DFT results

- La on Mo's site in free-standing monolayer 2H-MoS2: rev-vdW-DF2 (remark: not checked against measurements) formation energy when neutral (from double-hcp La and bcc Mo) 2.56 eV